## elementary step Ir(C2H5)(CO)3* + * → Ir(CO)3* + C2H5* on Ir(111)
optB88-vdW//rev-vdW-DF2 results
remark: the same calculation in rev-vdW-DF2 missed its lab check; a ligand is bound by another atom than usual
forward barrier Ea,fwd, referenced to the adsorbed reactant: 1.08 eV